Computed values

derived from harmonic phonons (r2SCAN+U, with PBEsol+U's Born charges) run on triclinic CoVO3 (No. 2) finished: CV/V (r2SCAN+U, harmonic, T = 298 K) = 3.11 MJ/(m³·K)